First-principles data

Q: What does HISS give for thallium manganese tin chloride (Tl2MnSnCl6) (space group No. 148) (remark: not the ground state)?
A: The magnetic moment is 0.50 Bohr magnetons per atom.

Task: estimate the HSE result for Cu4Co2SiGeO10 (space group No. 8) (remark: doubtful).
Answer: magnetic moment 0.44 Bohr magnetons per atom

Q: What does r²SCAN give for nickel platinum oxide (NiPtO3) (space group No. 148) (remark: not the ground state)?
A: The magnetic moment is 0.40 Bohr magnetons per atom.

Task: estimate the HSE result for Li3NdBi2 (space group P-3m1).
Answer: magnetic moment 0.56 Bohr magnetons per atom

Q: What does HSE give for cobalt gallium carbide (Co5GaC2) (space group No. 71) (remark: not the ground state)?
A: The magnetic moment is 0.93 Bohr magnetons per atom.

Task: estimate the HISS result for the (001) surface plane of MnCoPt2Ni2 intermetallic (space group No. 10) (12.7 Å thick film).
Answer: magnetic moment 1.49 Bohr magnetons per atom

Q: What does HSE give for a (11-20) film of BaSrCuGe (about 9 Å thick (on the ordered crystal's own axes), with La for the outermost Ba)?
A: The magnetic moment is 0.12 Bohr magnetons per atom.

Q: What does r²SCAN give for Co4Pd4PtNi4 intermetallic (space group No. 87)?
A: The magnetic moment is 0.98 Bohr magnetons per atom.

Q: What does rVV10 give for CePd2Al3In5 intermetallic (space group No. 8)?
A: The magnetic moment is 0.09 Bohr magnetons per atom.

Q: What does GGA-PBEsol give for the (010) surface plane of calcium manganese fluoride (CaMnF6) (space group No. 12) (14.3 Å thick film)?
A: The magnetic moment is 0.38 Bohr magnetons per atom.

Q: What does r²SCAN give for the (101) surface plane of Mg4Sc5Ni intermetallic (space group No. 123) (12.6 Å thick film) (remark: doubtful)?
A: The magnetic moment is 0.22 Bohr magnetons per atom.

Task: estimate the GGA-PBEsol result for HfZr3Ti4Mn4Ru4 (space group No. 215).
Answer: magnetic moment 0.06 Bohr magnetons per atom